DFT results

InGeTe2 (space group R-3m) (+1% axial strain in the [1-100] direction) was studied in GGA-PBEsol, where its density of states within about 0.2 eV of the Fermi level equals 0.417 states/eV per atom, its mean Fermi velocity equals 7.494 10⁵ m/s, its energy relative to the unstrained cell equals 0.388 meV/atom and its uniaxial stress, positive in tension equals 0.456 GPa. SnZnSe2 (space group P6_3mc) was studied in r2SCAN+rVV10 (remark: without LO-TO splitting), where its top optical phonon equals 232 cm-1. Within DFT-LDA, CaAg5Ga (space group I-4m2) is found to have a density of states within about 0.2 eV of the Fermi level of 0.357 states/eV per atom. Ti2In (space group P6_3/mmc) was studied in DFT-LDA, where its calculated band gap equals 0.00 eV. Ni2CuAl (space group Pmmm) was studied in GGA-PBEsol, where its phonon-limited resistivity at 300 K equals 5.1 μΩ cm. Within HSE, AlBN2 (space group R3m) (external pressure of 5 GPa) is found to have a calculated band gap of 4.19 eV. Within r²SCAN, MgPb3Sn2Se6 (space group P3m1) (strained +5.4% in shear between [11-20] and [1-100]) (remark: without LO-TO splitting) is found to have a top optical phonon of 251 cm-1. Mn2PtGe (space group P4/mmm) (-2.4% axial strain in the [100] direction) was studied in optB86b-vdW+SOC, where its net moment equals 1.51 μB/atom. Within LDA+SOC, BiCuSeO (space group P4/nmm) (external pressure of 12 GPa) is found to have a volume of 14.9 Å³/atom. Within PBEsol+DMFT, Pd2AgZn (space group P-1) is found to have a largest lasting moment of a d shell in the paramagnet of 0.008 μB, a largest instantaneous moment of a d shell of 0.560 μB and a mass enhancement of the quasiparticles of 1.018. KNa2Au3SbP (space group R3m) (+1.6% biaxial strain in (0001), no Poisson relaxation) was studied in PET-OMat-S (machine-learned potential) (remark: without LO-TO splitting), where its top optical phonon equals 315 cm-1. Within GGA-PBEsol, divanadium pentoxide (space group Fdd2) is found to have a lowest optical phonon at the zone centre (negative if imaginary) of 24.83 cm⁻¹, a mean electronic relative permittivity of 3.205 and a long-wavelength refractive index (mean over directions) of 1.790. Experiment gives V2O5 (Pmmn) an electronic permittivity of 4 and a refractive index of 2.42. YNiSi (space group P-6m2) (in the unit cell of YAuSi) was studied in r²SCAN (remark: doubtful: it relaxed to a cell whose proportions differ from the given one's by over 8%), where its net moment equals 0.00 μB/atom. RaAl2H6 (space group R3m) was studied in r²SCAN, where its lowest optical phonon at the zone centre (negative if imaginary) equals -383.4 cm⁻¹, its mean electronic relative permittivity equals 3.543, its long-wavelength refractive index (mean over directions) equals 1.882 and its birefringence (extraordinary less ordinary index) equals -0.058. Within PBEsol+DMFT, CsAg2RhF6 (space group R-3) (-0.8% axial strain in the [11-20] direction) is found to have a calculated band gap of 2.24 eV. Within DFT-LDA, LuRu3B (space group Pm-3m) is found to have an energy of formation of -0.25 eV/atom. Within r²SCAN, ZrTa3Al2C2 (space group P3m1) is found to have an energy of formation of -0.66 eV/atom. Within HSE, SrCd3S4 (space group P4/mmm) is found to have a calculated band gap of 1.07 eV. tetragonal silicon(IV) sulfide (space group I-42d) (+1.6% (110) biaxial strain) was studied in M06, where its calculated band gap equals 5.06 eV. Within MACE-MPA-0 (machine-learned potential), Sc2IrCu (space group Fm-3m) (+2.4% (110) biaxial strain) (remark: without LO-TO splitting) is found to have a top optical phonon of 209 cm-1. InNbO4 (space group F-43m) was studied in DD-RSH-CAM, where its calculated band gap equals 8.88 eV. Within r2SCAN+SOC, BaMg4Ge2Si (space group P4/mmm) is found to have a density of states within about 0.2 eV of the Fermi level of 0.120 states/eV per atom. Within GGA-PBEsol, Ga8P5Sb3 (space group Pm) is found to have a volume of 23.0 Å³/atom. Within r²SCAN, Mg2Cd3Se5 (space group I-4m2) (remark: without LO-TO splitting) is found to have a top optical phonon of 317 cm-1.